Computed values

Crystal  Space group  Case  Method  Remark  Result
Hg2PtCl7  P-1  -  r2SCAN+rVV10  -  theoretical density 5.54 g cm⁻³; energy relative to competing phases 23 meV atom⁻¹; cohesive energy 2.42 eV/atom
AgMg2Pd  P4/mmm  -  r2SCAN+rVV10  -  formation energy per atom -0.45 eV/atom
BiO6RbRh2  R-3  -  PBEsol  -  Wulff-shape surface energy Σγ_hkl A_hkl/ΣA_hkl 0.55 J m⁻²; Wulff area ratio A_{hkl}/A_total for the dominant form 51 %; ECS flatness 2.76; elongation of the equilibrium morphology 1; Wadell sphericity of the Wulff polyhedron 0.77; nanoparticle formation energy (size 5 nm) -1.028 eV/atom
Ge with 45% Si, doped with 10^17.8 cm⁻³ Ga, grown at 600 °C with 10^−1 bar of hydrogen, annealed at 300 °C  -  -  VASP (PBEsol with hybrid band edges)  an upper limit  compensating charge density (log10 of the value in cm⁻³) 12
Cu2La2Pb  P4/mbm  -  r2SCAN  -  theoretical electronic band gap 0.00 eV
As6Cs3Rh4Zn2  I4/mmm  -  r2SCAN+rVV10  -  formation energy per atom -0.64 eV/atom
SnSe:Na (N_Na = 10^16.3 cm⁻³, T_growth = 300 °C, anion share = 1)  -  -  VASP (PBEsol)  an upper limit  compensating charge density (log10 of the value in cm⁻³) 12
Na3YIBr5  Fdd2  -  r2SCAN+rVV10  -  total magnetic moment per atom 0.00 μB per atom
BiNbO3Cl2  C2/m  -  HSE06+D3  -  theoretical electronic band gap 2.14 eV
ordered Ga0.5Al0.5As0.5P0.5(10-10) slab  P3m1  -  r2SCAN+rVV10  -  ionization energy calculated with the slab's functional 5.44 eV; EA (slab functional) 3.91 eV
cubic potassium hexabromostannate  -  -  r2SCAN+rVV10  -  cell volume per atom 32.1 Å^3/atom
InK2O4Y  P2/m  -  r2SCAN  -  total magnetic moment per atom 0.00 μB per atom
lithium titanium phosphate  R-3c  -  r2SCAN  -  r2SCAN electronic dielectric constant 3.58
BiIrTe  P21/c  -  r2SCAN+rVV10  -  formation energy per atom -0.28 eV/atom
O8Te2Th5  I4/mmm  -  PBEsol  -  cell volume per atom 17.2 Å^3/atom
KNb2Se4(010) slab  Pmm2  another termination  r2SCAN  -  surface energy σ 0.53 J m⁻²